- Hf2WAl3 (R-3m), +3% uniaxial strain along [0001], other dimensions held: HSE06 near-Fermi-level density of states (DOS, window half-width ≈ 0.2 eV) 0.468 states/eV per atom, strain energy per atom 13.79 meV/atom, σ<sub>uniaxial</sub> (tensile > 0) 8.068 GPa
- Ta3Cr2 (I4/mmm): HSEsol near-Fermi-level density of states (DOS, window half-width ≈ 0.2 eV) 0.888 states/eV per atom
- NbV<sub>5</sub> (Cmmm, #65): AM05 near-Fermi-level density of states (DOS, window half-width ≈ 0.2 eV) 1.639 states/eV per atom
- Hf<sub>2</sub>Sn (I4/mmm, #139): HSE06 near-Fermi-level density of states (DOS, window half-width ≈ 0.2 eV) 0.295 states/eV per atom, avg. Fermi velocity v<sub>F</sub> 4.558 10⁵ m/s
- YRhAuCu (Pmmm, #47), lattice fixed to that of YRhAuAg: rev-vdW-DF2 near-Fermi-level density of states (DOS, window half-width ≈ 0.2 eV) 0.152 states/eV per atom, avg. Fermi velocity v<sub>F</sub> 6.787 10⁵ m/s
- anti-NiAs-type niobium mononitride, biaxially strained by +0.5% in the (11-20) plane: LDA near-Fermi-level density of states (DOS, window half-width ≈ 0.2 eV) 0.201 states/eV per atom, avg. Fermi velocity v<sub>F</sub> 4.804 10⁵ m/s, strain energy per atom 0.974 meV/atom, average of the two in-plane principal stresses (tension taken as positive) 3.603 GPa
- Au2SiSe3 (Imm2): AM05 near-Fermi-level density of states (DOS, window half-width ≈ 0.2 eV) 0.260 states/eV per atom
- cubic Laves phase SrPt<sub>2</sub>: HSE12s near-Fermi-level density of states (DOS, window half-width ≈ 0.2 eV) 0.509 states/eV per atom
- WNbMoAl (P4mm), on the lattice of TiNbMoAl: r2SCAN near-Fermi-level density of states (DOS, window half-width ≈ 0.2 eV) 0.859 states/eV per atom, avg. Fermi velocity v<sub>F</sub> 2.831 10⁵ m/s, free-carrier plasma energy averaged over all directions 3.914 eV, ab-plane unscreened plasma frequency 3.976 eV, directionally averaged resistivity–mean free path product 11.53 10⁻¹⁶ Ω m², basal-plane ρλ 11.38 10⁻¹⁶ Ω m²
- Ba<sub>2</sub>FeLi (R3m, #160): HSE06 (remark: not the ground state; doubtful: the run may have ended in a false, metastable or unconverged electronic or spin state) near-Fermi-level density of states (DOS, window half-width ≈ 0.2 eV) 0.713 states/eV per atom, spin polarization around the Fermi energy -12.13 %
- Sr<sub>2</sub>Ge<sub>3</sub>Al<sub>5</sub> (P-4m2, #115): GAM (remark: doubtful: it relaxed to a cell whose proportions differ from the given one's by over 8%) near-Fermi-level density of states (DOS, window half-width ≈ 0.2 eV) 0.347 states/eV per atom
- SnSe<sub>2</sub> (tin(IV) selenide) (R3m, #160): vdW-DF2 (remark: doubtful: it relaxed to a cell whose proportions differ from the given one's by over 8%) near-Fermi-level density of states (DOS, window half-width ≈ 0.2 eV) 0.670 states/eV per atom, avg. Fermi velocity v<sub>F</sub> 4.946 10⁵ m/s